DFT results

According to an independent-particle absorption spectrum (r²SCAN+rVV10, shifted to HSE06's gap), double perovskite Cs2BiCuCl6 (Fm-3m) (gap: HSE06, wavelength: 589, thickness: 500) has a computed height of the onset of absorption above the band gap of 1.10 eV, a spread of the onset of absorption between polarisations of 0.00 eV, an absorption coefficient at 589 nm of 0.00 per μm, a limiting solar efficiency of a film 500 nm thick of 1.7 %, a refractive index at 589 nm of 2.28 and a birefringence at 589 nm of 0.000. According to an independent-particle absorption spectrum (r²SCAN+rVV10, shifted to HSE06's gap), KLu2AuO4 (P-3m1) (gap: HSE06, wavelength: 589, thickness: 500) has a computed height of the onset of absorption above the band gap of 0.00 eV, a spread of the onset of absorption between polarisations of 0.79 eV, an absorption coefficient at 589 nm of 0.00 per μm, a limiting solar efficiency of a film 500 nm thick of 0.7 %, a refractive index at 589 nm of 2.20 and a birefringence at 589 nm of 0.186. According to an independent-particle absorption spectrum (r²SCAN+U, shifted to HSE06's gap), magnesium chromite (MgCr2O4) (Fd-3m) (gap: HSE06, wavelength: 589, thickness: 500) has a computed height of the onset of absorption above the band gap of 0.36 eV, a spread of the onset of absorption between polarisations of 0.11 eV, an absorption coefficient at 589 nm of 0.00 per μm, a limiting solar efficiency of a film 500 nm thick of 0.0 %, a refractive index at 589 nm of 2.02 and a birefringence at 589 nm of 0.003. In experiments on it, the refractive index is 2.08 (at 589 nm). At the an independent-particle absorption spectrum (r²SCAN, shifted to HSE06's gap) level, Ca2ZnH6 (Fm-3m) (gap: HSE06, wavelength: 589, thickness: 500) shows a computed height of the onset of absorption above the band gap of 0.86 eV, a spread of the onset of absorption between polarisations of 0.00 eV, an absorption coefficient at 589 nm of 0.00 per μm, a limiting solar efficiency of a film 500 nm thick of 7.6 %, a refractive index at 589 nm of 2.50 and a birefringence at 589 nm of 0.000. According to r²SCAN+rVV10, lead carbonate (PbCO3) (R3m) (gap: own, wavelength: 589, thickness: 500) has a computed height of the onset of absorption above the band gap of 0.16 eV, a computed Kane energy of the transition across the least direct gap of 0.00 eV, a spread of the onset of absorption between polarisations of 0.01 eV, an absorption coefficient at 589 nm of 0.00 per μm, a limiting solar efficiency of a film 500 nm thick of 0.0 % and a refractive index at 589 nm of 2.15. When PbCO3 (cerussite, Pnma) is measured, the refractive index is 1.986 (single crystal, at 589 nm, mean of the principal indices). According to an independent-particle absorption spectrum (r²SCAN+D4, shifted to HSE06's gap), BiTeI (P3m1) (gap: HSE06, wavelength: 589, thickness: 500) has a computed height of the onset of absorption above the band gap of 0.08 eV, a spread of the onset of absorption between polarisations of 0.04 eV, an absorption coefficient at 589 nm of 7.12 per μm and a limiting solar efficiency of a film 500 nm thick of 25.3 %. According to an independent-particle absorption spectrum (r²SCAN+rVV10, shifted to HSE06's gap), Sr2MgP2 (P21/c) (gap: HSE06, wavelength: 589, thickness: 500) has a computed height of the onset of absorption above the band gap of 0.09 eV, a spread of the onset of absorption between polarisations of 0.38 eV, an absorption coefficient at 589 nm of 0.00 per μm, a limiting solar efficiency of a film 500 nm thick of 11.8 %, a refractive index at 589 nm of 2.98 and a birefringence at 589 nm of 0.139. According to an independent-particle absorption spectrum (r²SCAN, shifted to HSE06's gap), K2Ga2GeAs4 (Ibam) (gap: HSE06, wavelength: 808, thickness: 500) has a computed height of the onset of absorption above the band gap of 0.90 eV, a refractive index at 808 nm of 3.10 and a birefringence at 808 nm of 0.384. According to an independent-particle absorption spectrum (r²SCAN, shifted to HSE06's gap), GaAlGe2Te2 (R3m) (gap: HSE06, wavelength: 808, thickness: 500) has a computed height of the onset of absorption above the band gap of 0.53 eV, a refractive index at 808 nm of 3.35 and a birefringence at 808 nm of 0.368. According to an independent-particle absorption spectrum (r²SCAN+rVV10, shifted to HSE06's gap), AgBi2O2I3 (P4/nmm) (gap: HSE06, wavelength: 589, thickness: 500) has a computed height of the onset of absorption above the band gap of 1.26 eV, a refractive index at 589 nm of 2.80 and a birefringence at 589 nm of 0.175. At the an independent-particle absorption spectrum (r²SCAN, shifted to G0W0's gap) level, potassium metaarsenate (KAsO3) (Pbcn) (gap: G0W0, wavelength: 589, thickness: 500) shows a computed height of the onset of absorption above the band gap of 0.02 eV. According to an independent-particle absorption spectrum (r²SCAN+rVV10, shifted to HSE06's gap), Rb2CuP (Cmcm) (gap: HSE06, wavelength: 589, thickness: 500) has a computed height of the onset of absorption above the band gap of 0.51 eV, a spread of the onset of absorption between polarisations of 0.50 eV, an absorption coefficient at 589 nm of 0.61 per μm, a limiting solar efficiency of a film 500 nm thick of 16.8 %, a refractive index at 589 nm of 2.77 and a birefringence at 589 nm of 0.571. At the an independent-particle absorption spectrum (r²SCAN+rVV10, shifted to HSE06's gap) level, Ag3Au3Sb2S6 (P1) (gap: HSE06, wavelength: 589, thickness: 500) shows a computed height of the onset of absorption above the band gap of 0.55 eV, a spread of the onset of absorption between polarisations of 0.18 eV, an absorption coefficient at 589 nm of 0.43 per μm, a limiting solar efficiency of a film 500 nm thick of 14.0 %, a refractive index at 589 nm of 3.62 and a birefringence at 589 nm of 0.362. According to r²SCAN+U, KCoO2 (I-42d) (gap: own, wavelength: 589, thickness: 500) has a computed height of the onset of absorption above the band gap of 0.04 eV, a computed Kane energy of the transition across the least direct gap of 0.20 eV, a spread of the onset of absorption between polarisations of 0.20 eV, an absorption coefficient at 589 nm of 0.04 per μm, a limiting solar efficiency of a film 500 nm thick of 28.7 % and a refractive index at 589 nm of 2.57. At the an independent-particle absorption spectrum (r²SCAN, shifted to HSE06's gap) level, Cs2RbK(O2)2 (C2) (gap: HSE06, wavelength: 589, thickness: 500) shows a computed height of the onset of absorption above the band gap of 0.19 eV, a spread of the onset of absorption between polarisations of 0.23 eV, an absorption coefficient at 589 nm of 0.00 per μm, a limiting solar efficiency of a film 500 nm thick of 0.6 %, a refractive index at 589 nm of 1.71 and a birefringence at 589 nm of 0.109. According to an independent-particle absorption spectrum (r²SCAN+rVV10, shifted to HSE06's gap), vacancy-ordered double perovskite Rb2PtBr6 (Fm-3m) (gap: HSE06, wavelength: 589, thickness: 500) has a computed height of the onset of absorption above the band gap of 0.65 eV, a refractive index at 589 nm of 2.29 and a birefringence at 589 nm of 0.000. At the an independent-particle absorption spectrum (r²SCAN+rVV10, shifted to HSE06's gap) level, RaPtI6 (C2/c) (gap: HSE06, wavelength: 589, thickness: 500) shows a computed height of the onset of absorption above the band gap of 0.40 eV, a spread of the onset of absorption between polarisations of 0.20 eV, an absorption coefficient at 589 nm of 21.68 per μm, a limiting solar efficiency of a film 500 nm thick of 21.5 %, a refractive index at 589 nm of 3.91 and a birefringence at 589 nm of 0.992. According to an independent-particle absorption spectrum (r²SCAN, shifted to HSE06's gap), Ti2SiO5 (I4_1/amd) (gap: HSE06, wavelength: 589, thickness: 500) has a computed height of the onset of absorption above the band gap of 0.00 eV, a spread of the onset of absorption between polarisations of 0.00 eV, an absorption coefficient at 589 nm of 0.00 per μm, a limiting solar efficiency of a film 500 nm thick of 15.0 %, a refractive index at 589 nm of 2.57 and a birefringence at 589 nm of 0.415. According to an independent-particle absorption spectrum (r²SCAN, shifted to HSE06's gap), BaHfN2 (P4/nmm) (gap: HSE06, wavelength: 450, thickness: 500) has a computed height of the onset of absorption above the band gap of 0.04 eV, a refractive index at 450 nm of 2.85 and a birefringence at 450 nm of 0.328. At the an independent-particle absorption spectrum (r²SCAN+rVV10, shifted to HSE06's gap) level, silver tetraiodomercurate (Ag2HgI4) (I-4) (gap: HSE06, wavelength: 450, thickness: 500) shows a computed height of the onset of absorption above the band gap of 0.03 eV, a refractive index at 450 nm of 2.68 and a birefringence at 450 nm of 0.032. At the an independent-particle absorption spectrum (r²SCAN+rVV10, shifted to HSE06's gap) level, LuAlSe3 (Pnma) (gap: HSE06, wavelength: 589, thickness: 500) shows a computed height of the onset of absorption above the band gap of 0.35 eV, a refractive index at 589 nm of 2.53 and a birefringence at 589 nm of 0.118. At the an independent-particle absorption spectrum (r²SCAN+rVV10, shifted to HSE06's gap) level, Cs2LaIO6 (Fm-3m) (gap: HSE06, wavelength: 589, thickness: 500) shows a computed height of the onset of absorption above the band gap of 0.59 eV, a spread of the onset of absorption between polarisations of 0.00 eV, an absorption coefficient at 589 nm of 0.00 per μm, a limiting solar efficiency of a film 500 nm thick of 0.0 %, a refractive index at 589 nm of 1.97 and a birefringence at 589 nm of 0.000. According to an independent-particle absorption spectrum (PBE, shifted to HSE06's gap), ErS2 (P21/c) (gap: HSE06, wavelength: 589, thickness: 500) (remark: 4f levels left out) has a computed height of the onset of absorption above the band gap of 1.57 eV, a spread of the onset of absorption between polarisations of 0.22 eV, an absorption coefficient at 589 nm of 0.07 per μm, a limiting solar efficiency of a film 500 nm thick of 4.1 %, a refractive index at 589 nm of 3.40 and a birefringence at 589 nm of 0.852. According to an independent-particle absorption spectrum (r²SCAN, shifted to HSE06's gap), CaLu2O4 (Fd-3m) (gap: HSE06, wavelength: 589, thickness: 500) has a computed height of the onset of absorption above the band gap of 0.10 eV, a spread of the onset of absorption between polarisations of 0.00 eV, an absorption coefficient at 589 nm of 0.00 per μm, a limiting solar efficiency of a film 500 nm thick of 0.0 %, a refractive index at 589 nm of 1.89 and a birefringence at 589 nm of 0.000.